First-principles data

| Formula | Symmetry | Case | Theory | (0/+) defect level above the top of the valence band [eV] | (0/+) defect level below the bottom of the conduction band [eV] | (−/0) defect level above the top of the valence band [eV] | (−/0) defect level below the bottom of the conduction band [eV] | (4−/3−) defect level above the top of the valence band [eV] | (4−/3−) defect level below the bottom of the conduction band [eV] |
|---|---|---|---|---|---|---|---|---|---|
| magnesium germanium nitride (MgGeN2) | I-42d | Ge monovacancy (V_Ge) | r²SCAN with HSE06 band edges | 2.24 | 1.72 | 2.61 | 1.35 | 3.85 | 0.11 |